Calculated properties

r²SCAN run on B at the bcc W Σ13 (431)[-111] symmetric tilt boundary, substituting for W 0.6 Å from the boundary plane, one solute atom per 1.02 nm² (remark: this method missed its lab check) finished: segregation energy with respect to the interstitial solute in bulk W (negative if bound) = -1.53 eV